crystal; case; functional; remark; result
CH3CCH adsorbed on the Ru(0001) surface; -; RPBE//rev-vdW-DF2; the same calculation in rev-vdW-DF2 missed its lab check on binding energies; "harmonic free energy of adsorption at 10 Pa (200 °C) -0.86 eV; harmonic free energy of adsorption at 10 Pa (300 °C) -0.60 eV; harmonic free energy of adsorption at 10 Pa (400 °C) -0.34 eV"
low-density a-InGaZnO4 model with ρ = 4.75 g·cm⁻³; "Ga atom (bonded to 4 O; 2.46 Å from the defect) at interstitial H (charge +1; as a hydroxyl; nearest metals Zn at 2.4 Å, Ga at 2.5 Å, Zn at 2.7 Å, Zn at 3.3 Å and Zn at 3.3 Å)"; DFT (r2SCAN); "not checked against measurements; a learned potential made the glass; includes a lasting rearrangement of the glass; without the cell's charged background, about 0.2 eV higher per unit of positive charge; with the core hole its sign may differ"; "initial-state Ga 1s binding-energy shift (relative to its element's mean in the defect-free film) -0.02 eV; initial-state Ga 1s binding-energy shift (relative to the same atom without the defect) 0.44 eV"
monoclinic hafnium oxide; oxygen divacancy, ground-state structure at each charge state q; DFT (r2SCAN); "its two charges lie on unlike sites or axes; not checked against measurements"; "transition level above valence band (0/-1) 4.07 eV; pressure coefficient of the transition level's height above the valence band (0/-1) 5 meV/GPa; pressure coefficient of the transition level's depth below the conduction band (0/-1) 1 meV/GPa"
(101) surface of α-cristobalite SiO2 with 4.9 fluorine atoms per square nanometer; "etch step (*O)2SiF2 + HF(g) + HF(g) → (*O)SiF3 + *OH + HF(g) (HF breaking the Si-O back bond, with a second HF as the proton's relay; once the site has reacted with 1 HF), periodic slab with a lateral area of 1.63 nm²"; transition-state theory on HSE06-D3(BJ)//r2SCAN+rVV10 with a ωB97M-V cluster correction; r2SCAN+rVV10 missed its lab check on barriers; "log10 of the rate constant of crossing the barrier in s⁻¹ (from the adsorbed state, 25 °C) -4.4; log10 of the rate constant of crossing the barrier in s⁻¹ (from the adsorbed state, 250 °C) 1.7; log10 of the rate constant of crossing the barrier in s⁻¹ (from the adsorbed state, 600 °C) 4.9"